trigonal Mg₂Cd₄S₅Se (space group P3m1), Au replacing Mg (Au_Mg) (next to 1 S and 3 Se), on 1 of 6 sublattice sites; PBE; energy of substitution: 3.6 eV
trigonal MgCd₂Te₃ (112̄0) (space group P3m1), 7.0 Å thick layer; r²SCAN+D4; ionisation energy: 5.7 eV
TaWMo₂Se₈, two-dimensional (2D) nanosheet; rVV10 (remark: doubtful); electronic density of states near the Fermi level (within about 0.4 eV): 0.375 states/eV per atom
orthorhombic BiSbS₂I₂ (space group Pmn2₁), two-dimensional (2D) nanosheet, 1L nanosheet; PBE+D3(BJ); ionisation energy: 5.6 eV
cubic AgPdAl₂ (110) (space group Fm3̄m), 4.4 Å thick layer; PBE; nearest-neighbor distance averaged over all atoms: 2.667 angstrom; z_max − z_min of the slab's atomic positions: 2.802 angstrom; minimum interatomic distance: 2.622 angstrom
cubic ordered Hf₀.₇₅Ti₀.₂₅N (space group Pm3̄m); LDA (remark: doubtful: it includes the strain energy of another functional's geometry); mixing enthalpy with respect to Fm3̄m HfN and Fm3̄m TiN: 21.12 meV atom⁻¹
trigonal AuCuSn₂ (101̄0) (space group P3̄m1), 11.0 Å thick layer; PBEsol; E_vac − EF: 4.4 eV
monoclinic TiTaAl₂ (space group C2/m), neutral antisite Ta on the Al sublattice (Ta_Al) (next to 4 Al, 4 Ta and 4 Ti), vs. pure elements, 36 atoms/cell; LDA; formation energy: 0.8 eV